Computed values

trigonal ordered Mg₂Sn₀.₅Ge₀.₅O₄ [P3m1]
functional: HSE06+BSE
lowest direct exciton binding energy: 0.642 eV
BSE refractive index at 589 nm: 1.908

tetragonal aluminum phosphide (AlP) [P4₂/mnm], lattice fixed to that of AlAs
functional: GW (G0W0@LDA)
calculated bandgap energy: 2.32 eV
experimental value: unstrained AlP (zincblende, F-43m): band gap = 2.41 eV (300 K, indirect)

triclinic Bi₄O₇ [P1̄], +2% equibiaxial strain in (001)
functional: r²SCAN
largest O–ligand distance in the first coordination shell: 2.656 Å

tetragonal CrV₂ScN [P4/mmm]
functional: HSE06
remark: doubtful: the cells may be in different spin or electronic states, so their differences needn't come from the stated change
V/N: 12.5 Å³/atom

Cd2InBiO6 [R3]
functional: r²SCAN
V/N: 13.3 Å³/atom

tetragonal MgAg₂SiTe₄ [I4̄2m], -2% equibiaxial strain in (100)
functional: r²SCAN
wavenumber of the lowest-lying optical phonon at the Brillouin zone centre (negative if imaginary): 30.22 1/cm

delafossite ScCuO₂ [R3̄m]
functional: PBEsol
remark: doubtful: two programs disagree under PBEsol
average linear CTE at 300 K: 3.039 ppm/°C

tetragonal Zr₂Sn [I4/mcm]
functional: r²SCAN
density of states within about 0.2 eV of the Fermi energy: 0.411 states/eV per atom
orientationally averaged unscreened plasma frequency: 3.347 eV
ħω_p,ab: 2.668 eV
Drude ħω_p (c-axis component): 4.402 eV
ρ × λ (directional average): 23.07 10⁻¹⁶ Ω m²
bulk resistivity × MFP, basal plane: 32.35 10⁻¹⁶ Ω m²

monoclinic VMoNbS₆ [Cm], -1% equibiaxial strain in (001)
functional: LDA
V/N: 16.5 Å³/atom

tetragonal Ti₃TaRu₄ [P4/mmm]
functional: PBEsol
density of states within about 0.2 eV of the Fermi energy: 0.453 states/eV per atom

orthorhombic Ag₂MgGeS₂Te₂ [Fmm2]
functional: PET-OMat-S (machine-learned potential)
GH: 12.01 GPa
Young's modulus (Voigt–Reuss–Hill average): 32.99 GPa
ν (Hill average): 0.373
aggregate compressional wave velocity VP: 3.523 km s⁻¹
shear sound speed (polycrystalline): 1.584 km s⁻¹
θD from the mean sound velocity: 176.4 K

NbTiMoS6 [P3m1]
functional: MS-B86bl
remark: doubtful: it includes the strain energy of another functional's geometry
ΔEf: -0.92 eV/atom

cubic ordered RbCd₀.₅Zn₀.₅F₃ [Fm3̄m]
functional: PBEsol
V/N: 15.5 Å³/atom

orthorhombic Ru₄Al₃Si [Pmmm]
functional: r²SCAN
resistivity ρ at 300 K: 8.0 uOhm cm

tetragonal In₂ScTi₅Ag₄ [I4/mmm]
functional: r²SCAN
remark: doubtful: the cell and its end members may not have kept one structure
energy of mixing ΔE_mix (reference states: InSc₃Ag₂ and InTi₃Ag₂, both in space group P4/mmm): 23.94 meV/atom

orthorhombic LaScPt₂Zn [F222]
functional: PBEsol+U
V/N: 20.3 Å³/atom